Computed values

CsCl-type LiAu in Pm-3m, cubic (ε_biax = +3% in the (111) plane, all other strains zero) was studied in AM05, where its electronic density of states near the Fermi level (within about 0.2 eV) equals 0.234 states/eV per atom, its mean Fermi velocity ⟨v_F⟩ equals 11.28 10⁵ m/s, its elastic strain energy equals 13.94 meV per atom and its mean in-plane stress σ_∥ (positive = tensile) equals 4.634 GPa.

Within r²SCAN+rVV10, CoPt2Ni in Cm, monoclinic is found to have an electronic density of states near the Fermi level (within about 0.2 eV) of 0.906 states/eV per atom, a mean Fermi velocity ⟨v_F⟩ of 3.353 10⁵ m/s, a spin polarisation in the vicinity of the Fermi level of -67.24 % and a largest atomic spin magnetic moment of 2.085 μB.

Within AM05, NiCu4 in R-3m, rhombohedral is found to have an electronic density of states near the Fermi level (within about 0.2 eV) of 0.474 states/eV per atom.

Ag4CuNiSn2 in Pm was studied in DFT (PBE), where its electronic density of states near the Fermi level (within about 0.2 eV) equals 0.362 states/eV per atom.